First-principles data

At the HSE06 level, ordered ZnS₀.₂₅Se₀.₇₅ (Pc, #7) shows a ΔE_f of -0.9 eV atom⁻¹.

According to PET-MAD-S 1.6 (machine-learned potential), Ag₂CuIn₃ (P3m1, #156) has a ΔE_f of 0.1 eV atom⁻¹.

According to SevenNet-l3i5 (machine-learned potential), KRbNaHoF₆ (P4₂/mmc, #131) has a ΔE_f of -3.3 eV atom⁻¹.

At the HSE06 level, double perovskite Ba₂MgWO₆ shows a ΔE_f of -2.8 eV atom⁻¹.

At the r²SCAN level, Sc4ZrHg (P4/mmm) shows a ΔE_f of -0.1 eV atom⁻¹.

According to LDA, ZrNbMn₂Ge₂ (P4mm, #99) (remark: doubtful: it includes the strain energy of another functional's geometry) has a ΔE_f of -0.4 eV atom⁻¹.

According to OFR2, Zr2TiGe2 (P4/mbm) has a ΔE_f of -0.8 eV atom⁻¹.

According to PBEsol, CeP5 (P21/m) has a ΔE_f of -0.6 eV atom⁻¹.